[DFT-HSE06] a-Al2O3 on a-InGaZn4O7, O atom (bonded to 2 Al at 1.79 to 1.83 Å and 1 Zn at 2.11 Å; 4.1 Å from the defect's centre; 0.6 Å into the amorphous Al2O3 from the interface) at an O vacancy with 2 N in place of 2 O beside it (charge +2; 1.2 Å into the amorphous Al2O3 from the interface) in a stack (remark: one small model of the interface; includes a wider rearrangement of the stack): q_IAO(O) in the ground state = -1.05 e
[r2SCAN+rVV10] wurtzite ZnO with Mg on 66.7% of the cation sites, (0001) film at +1% biaxial strain, one quasi-random Mg32Zn16O48 cell: average Bader charge per Mg atom = 1.73 e, average Bader charge per Zn atom = 1.27 e, average Bader charge per O atom = -1.58 e
[r2SCAN + spin-orbit coupling] Hf2Ni3Si4 [Cmce], r2SCAN structure, axes a < c < b: vF (Fermi-surface average) = 4.13 ×10⁵ m/s
[HSE06 on r2SCAN geometries] interstitial Na atom in organosilicate glass (SiCOH) with a single methyl group per Si, electron chemical potential at midgap (remark: not checked against measurements; the glass is a bond-switching model): stable charge state q = 1 e